First-principles data

Carbon at the antimony position (CSb) in SbTeSe [C2/m] (substituted fraction x = 1/12) was studied in HSE06 hybrid DFT, where its computed widest gap near the Fermi level equals 0.438 eV and its computed gap between filled and empty levels equals 0.000 eV.
Within DFT-LDA, fluorine at the sulfur position (FS) in tolovkite (IrSbS) (substituted fraction x = 1/8) (remark: doubtful) is found to have a computed widest gap near the Fermi level of 0.397 eV.